Simulation summary

Compound & Case & Functional & Remark & Result \\
\hline
initially bare ZrN(100), after replacing 7.2 N per nm² by O & 0.84 nm² cell & r2SCAN+rVV10 & - & Bader charge state (average net charge) of newly added O attached to 5 Zr -1.47 e; ⟨d(O–Zr)⟩ for added O bonded to 5 Zr 2.333 Å \\
C54-type TiSi2(001), clean and reconstructed, after S adsorption at 15.3 nm⁻² & surface area of 1.57 nm² per cell & r2SCAN+rVV10 & a rebuilt layer, which a real surface needn't reach & Bader charge state (average net charge) of newly added S attached to 2 Si -1.33 e; ⟨d(S–Si)⟩ for added S bonded to 2 Si 2.144 Å \\